Calculated properties

Calculations on Si on Ir's site paired with one Ir vacancy in iridium monosilicide (IrSi) in #62 with GGA-PBEsol (remark: the same calculation in r2SCAN missed its lab check on diffusion in compounds; the perfect crystal would probably distort at 0 K; the crystal distorts easily, so it may depend on the cell; may not be converged with the cell's size) yield an effective energy of formation of the defect at 300 °C, stoichiometric crystal of 4.92 eV.

With LAK on r2SCAN geometries, we obtain for an O atom (bonded to 1 In, 1 Ga and 1 Zn; to 1 In, 1 Ga and 2 Zn without the defect; 2.72 Å from the defect) at an O vacancy (charge 0; the missing O was bonded to 1 In, 1 Ga and 1 Zn; nearest metals In at 1.4 Å, Ga at 1.6 Å, Zn at 2.3 Å, Zn at 2.8 Å and Zn at 3.0 Å) in a-InGaZnO4 (remark: such values missed their lab check; a learned potential made the glass) a ¹⁷O quadrupolar coupling constant C_Q of 1.91 MHz.

Calculations on V_O in a-In-Ga-Zn-O (In:Ga:Zn = 10:1:1) (177-atom model no. 2, EF = E_CBM, chemical potential from ½O2) with HSE06 (remark: a learned potential made the glass; not checked against measurements; the highest saddle's energy is only estimated) yield a sum of the lowest formation energy and the long-range migration barrier, charge +2 of 2.40 eV.

With HSE06, we obtain for a Co dopant on a Si site in beta-silicon carbide (lowest-energy structure taken separately for each charge) (remark: not checked against measurements) a diagonal component of the isotropic elastic dipole tensor, P11 = P22 = P33 (charge state +1, EF at VBM, positive for lattice expansion) of -1.0 eV.

With r2SCAN+rVV10, we obtain for the band of the N-H stretch of weakly hydrogen-bonded NH bonded to two Si (one mode per cell) at the reacting site before the step N-H* + SiH3(NiPr2) → N-SiH3* + HNiPr2 on β-Si3N4(0001) (NH2: 6.0 nm⁻², NH: 6.0 nm⁻²) (cell covering 1.5 square nanometres) an average length of the stretching bonds of 1.021 Å, a longitudinal interatomic force constant (Cartesian IFC) of the bond of 38.1 eV/Å² and a H-bond length d(H···N) of 2.24 Å.

With LC-ωPBE-D3(BJ)/SMD//B3LYP-D4, we obtain for the cleavage of the Si–O bond by aqueous HF2⁻ in the Si(OH)3-OSiH3 cluster model of SiO2 (1 M etchant, 2 more waters treated explicitly, associative channel, distinct from the lowest-lying path found) (remark: this method missed its lab check) a Gibbs free energy barrier at 25 °C (largest rise from the reactants or any preceding minimum) of 51.2 kJ mol⁻¹.

Calculations on CH3C(CH2)NH(ads) → CH3C(CH2)N(ads) + H(ads) on NiSi(111) with mixed Ni/Si termination with r2SCAN+rVV10//rev-vdW-DF2 (remark: not checked against measurements) yield a reaction energy with each species adsorbed separately of -0.12 eV.

Calculations on a Fe interstitial neighboring a H interstitial in silicon (Si) (charge 0, spin 3/2, about Cs symmetry, nucleus: Si with 1 H at 1.58 Å, 3 Si at 2.32 to 2.39 Å and 1 Fe at 2.39 Å, 2.39 Å from the atom with the most spin) with DD-PBE0 on HSE06 geometries (remark: the isotropic part lacks core polarization) yield an isotropic hyperfine constant a(²⁹Si) of -6.95 MHz and an axial component b of the ²⁹Si hyperfine tensor (A∥ = a + 2b) of -2.09 MHz.